LAK ΔSCF on r²SCAN geometries predicts that an O atom (neighbours In at 2.13 Å (which has 5 O), In at 2.16 Å (5 O), In at 2.23 Å (6 O), In at 2.27 Å (6 O); 2.84 Å from the defect) at an O vacancy (charge 0; the missing O was bonded to 1 In, 1 Ga and 1 Zn; nearest metals Ga at 1.7 Å, Zn at 1.7 Å, In at 2.2 Å, In at 3.0 Å and Zn at 3.3 Å) in amorphous In-Ga-Zn-O (In:Ga:Zn = 2:1:3) (remark: not checked against measurements; a learned potential made the glass) has a XPS chemical shift ΔE_b of the O 1s level relative to its mean in the defect-free film of 0.01 eV.
r²SCAN+rVV10 gives B3-type AlN with cation-site occupancies of 25% Sr and 25% Ge (σ = 0, single SQS configuration, Al₂₄Sr₁₂Ge₁₂N₄₈) (remark: the same calculation in HSE06 missed its lab check) a calculated band gap (counting any defect levels) of 0.9 eV.
HSE06 on r²SCAN geometries predicts that a Ga atom (with a share of the trapped electrons; neighbours O at 1.91, 1.92 and 1.94 Å; nearest metal Ga at 2.51 Å; 1.6 Å from the defect) at an O vacancy (charge 0; the missing O was bonded to 2 Ga and 1 Zn; nearest metals Ga at 1.5 Å, Ga at 1.6 Å, Zn at 3.3 Å, Ga at 3.3 Å and Ga at 3.5 Å) in amorphous Ga-Zn oxide (Ga:Zn = 2:1) (remark: such values missed their lab check; a learned potential made the glass) has a ⁷¹Ga C_Q of -19.2 MHz and an asymmetry parameter of the nuclear quadrupole interaction of 0.25.
r²SCAN+rVV10 on rescaled rev-vdW-DF2 geometries predicts that outward hopping of O atoms at the Ti₅Si₃(0001) surface with Si/Ti termination (2.1 O/nm², subsurface (≤ 2.15 Å deep) → surface, most stable site of each) (remark: not checked against measurements; the slab may have a lower magnetic state) has an overall energy barrier without zero-point correction of 1.60 eV.
ωB97X-D3(BJ) predicts that the transition state of the gas-phase silylation Ni(CH2CHCH2)Cp + SiHCl3 → Ni(SiCl3)Cp + CH3CHCH2 (triplet path) has a r_H–C (forming bond) of 1.72 Å and a MBO(H···C) for the bond being formed of 0.25.
HSE06 (relaxed in HSE06) gives F interstitial in amorphous InGaZnO₄ (cooling rate 3 K/ps) (mean of the values at the individual sites) (remark: a learned potential made the glass; not checked against measurements; a lower hop is often missed; one hop doesn't show how mobile it is) a lowest energy barrier for one F jump between sites at charge state -1 of 0.98 eV.
HSE06+D3(BJ) gives (V_S + O) near the interface of monolayer MoS₂ with an overlying amorphous Al₂O₃ film (1.5 Å from interface 1 in monolayer MoS₂) (remark: one site in one model) a total spin magnetic moment (q = 0) of 0.00 μB, a distance from the O atom to its nearest bonded neighbor, Mo, in the 0 charge state of 2.044 Å and an IAO partial charge on O (charge state 0) of -0.68 e.
HSE06-D3(BJ)//r²SCAN+rVV10 with a CCSD(T) cluster correction gives the etch step (*NH)SiF3 + HF(g) → *NH2 + SiF4(g) (HF breaking the last Si-N back bond) on (101)-oriented α-cristobalite SiO₂ with 4.9 single surface silanol groups per square nanometer (1.63 nm² supercell) (remark: r2SCAN+rVV10 missed its lab check on barriers; the reference surface relaxed to a lower form; the saddle covers only part of the step) an intrinsic activation barrier (referenced to the adsorbed reactants) of 1.07 eV, an energy of the transition state with respect to the infinitely separated reactants of 0.52 eV and an activation energy of the reverse reaction starting from the adsorbed products of 1.21 eV.
ωB97M-V/SMD//B3LYP-D4 gives aqueous-phase scission of the scandium–nitrogen bond in ScCl₂(H₂O)-NHSc(OH)₂(H₂O) (a molecular model for ScN) by HF (3 added explicit waters, c(etchant) = 1 mol/L, via initial addition of the new group to the metal) (remark: this method missed its lab check; includes the metal's uptake of water; the metal may hold too few waters; forms with a further bridge, which can be much lower, were left out) a reactant complex (RC) electronic energy relative to infinitely separated reactants of -185.4 kJ mol⁻¹, an electronic energy of the Sc–F bond-forming first transition state with respect to the separated reactants of -167.6 kJ mol⁻¹, an electronic energy ΔE of the intact-bond intermediate with a new non-aqua ligand on the metal, measured from the isolated reactants of -219.5 kJ mol⁻¹, an electronic energy change from the separated reactants to the second transition state, in which the Sc–N bond is cleaved and 2 H transfers take place of -150.6 kJ mol⁻¹ and a product complex (PC) electronic energy relative to infinitely separated reactants of -265.9 kJ mol⁻¹.
r²SCAN with half a core hole gives an O atom (neighbours Zn at 1.94 Å (which has 3 O), Zn at 1.98 Å (4 O), Zn at 2.05 Å (4 O), Zn at 2.25 Å (3 O); 2.91 Å from the defect) at an O vacancy (charge 0; the missing O was bonded to 1 In and 3 Zn; nearest metals Zn at 1.5 Å, Zn at 2.0 Å, Zn at 2.4 Å, In at 2.5 Å and Zn at 3.1 Å) in amorphous In-Zn-O with In:Zn = 1:5 (remark: such values missed their lab check; a learned potential made the glass) an O K-edge onset energy relative to that of the same atom in the defect-free cell of -0.81 eV and an O K-edge XANES centroid shift (same atom, with defect minus without) of -0.43 eV.
transition-state theory on HSE06-D3(BJ)//r²SCAN+rVV10 with a CCSD(T) cluster correction gives the etch step (*N)2(*NH)SiF + HF(g) → (*N)(*NH)SiF2 + *NH (HF breaking the Si-N back bond (to *N)) on β-Si3N4(0001) with 6.0 OH and 6.0 NH per nm² (1.50 nm² cell) (remark: r2SCAN+rVV10 missed its lab check on barriers; a higher saddle may lie on the way; the saddle may be that of another motion; the surface is metastable, as it has a lower form) a log10 k (k in s⁻¹, reaction from the adsorbed state, 25 °C) of -12.6, a log10 k (k in s⁻¹, reaction from the adsorbed state, 250 °C) of -2.2 and a log10 k (k in s⁻¹, reaction from the adsorbed state, 600 °C) of 3.4.
HISS + transition-state theory with a kT/h prefactor gives a threefold-coordinated N with a dangling bond (bonded to two Al and one Ga) near Si₃N₄/Al₀.₂₅Ga₀.₇₅N interfaces on polar Al₀.₂₅Ga₀.₇₅N faces (0.8 Å into the Al0.25Ga0.75N from interface 2, the N face, (000-1), of Al0.25Ga0.75N against Si3N4, total charge 0, reaction: N-H → bare N + H on a nearby anion) (remark: one path at one site in one model; not checked against measurements) a decadic logarithm of the forward rate constant in 1/s, corrected for zero-point energy, at 125 °C of 1.2, a decadic logarithm of the forward rate constant in 1/s, corrected for zero-point energy, at 400 °C of 6.2, a base-10 logarithm of the reverse rate constant (s⁻¹) including zero-point energy at 125 °C of 2.1 and a base-10 logarithm of the reverse rate constant (s⁻¹) including zero-point energy at 400 °C of 6.8.